Formula  Symmetry  Functional  Remark  BaMnNiAs2–BaMnNiSb2 mixing energy (I-4m2 endmembers as reference) [meV per atom]
BaMnNiSbAs  C2221  LDA  doubtful: it includes the strain energy of another functional's geometry  10.29